crystal  symmetry  functional  states at the Fermi level [per eV per atom]
ScVRu2  P4/mmm  DFT (r2SCAN)  0.42
ordered Mn2Se2.5S0.5  C2/m  DFT (r2SCAN)  0.28
ZrTa2NbB4  Pmm2  DFT (r2SCAN)  0.23
Y3Pt12Sn  P4/mmm  DFT (r2SCAN)  0.62